DFT results

## Si dangling bond (backed by two O and one Si) with added SH near the interface of SiO2 on Si(110), 1.4 angstroms inside the SiO2 (amorphous) from interface 1
hybrid DFT (HSE06) results
remark: one site in one model; the site was built around H, so may be tight; a lower structure may be missing; not checked against measurements
passivation reaction energy (negative if exothermic) exchanging atoms with orthorhombic S8 and H2 molecules (Fermi level at mid-gap of Si): -1.57 eV
energy change on passivation by H2S, giving off 1/2 H2, with the Fermi level at the centre of the silicon band gap (negative if energy is released): -1.15 eV

## hydroxylated rutile SnO2(110), with 4.7 terminal OH and 4.7 bridging OH per nm², after replacing 4.7 OH per nm² by F, simulation cell with a 1.29 nm² cross-section parallel to the surface
RPBE//r2SCAN+rVV10 results
remark: sensitive to the slab's thickness
surface-modification-induced change in vacuum level relative to the electrostatic potential at the slab center: 1.11 eV

## tetragonal BaTiO3 (No. 99), Fe replacing Ti (FeTi)
hybrid DFT (HSE06) results
remark: the perfect host is probably unstable at 0 K; this method missed its lab check on levels
ZPL (h⁺ capture at q = -2): 2.51 eV
lattice relaxation energy for hole capture by the -2 charge state: 0.92 eV
mean energy of the phonons coupled to hole capture by a centre of charge -2: 78 meV
lower bound on the electron–phonon coupling strength (Huang–Rhys S) for hole capture at defect charge -2: 11.9
classical activation energy for non-radiative capture of a hole by the defect with charge -2: 0.68 eV
peak emission energy E_em for hole capture at charge -2 (if radiative): 1.59 eV

## the aqueous equilibrium [Ta(OH)4(H2O)2]⁺ ⇌ [TaO(OH)3(H2O)2] + H⁺
DLPNO-CCSD(T)/CBS//B3LYP-D4 plus ωB97M-V/SMD solvation with no outer waters and a literature proton hydration energy results
remark: the same calculation in ωB97M-V/SMD missed its lab check; the method's mean absolute error on like measurements is 4.4 log units
acidity constant pK_a at 25 °C: -0.6

## β-Si3N4(0001) with 6.0 NH2 and 6.0 NH per nm², band of the wag of NH2 bonded to two Si (one mode per cell) at the reacting site before the step N-MoF5* + NH3 → N-MoF4(NH2)* + HF (earlier: MoF6 binds at N-H and loses F as HF; one surface proton had also moved), 1.5 nm² cell
r2SCAN+rVV10 results
remark: such values missed their lab check in r2SCAN+rVV10
harmonic frequency ω: 1259 cm-1
ν̃_harm with H replaced by ²H: 972 cm-1

## reaction Ru(EtCp)2* → Ru(EtCp)* + (EtCp)* on Ru(10-15)
RPBE//rev-vdW-DF2 results
transition-state level on the energy profile, with the gas-phase reactant as zero: 0.29 eV

## low-density a-InGaZnO4 (ρ = 4.75 g/cm³), Zn atom (bonded to 4 O at 1.92 to 2.02 Å), sample 5, generated by quenching, no defect introduced
DFT (r2SCAN) results
remark: such values missed their lab check; a learned potential made the glass
⁶⁷Zn quadrupole coupling C_Q (eQV_zz/h): -5.9 MHz
EFG asymmetry parameter η: 0.87

## monoclinic HfO2, Mn interstitial defect (Mn_i)
hybrid DFT (HSE06) results
remark: a lower state may be missing; a charge may not be stable; the carriers may be the host's own; this method missed its lab check
highest stable defect charge state: 4 e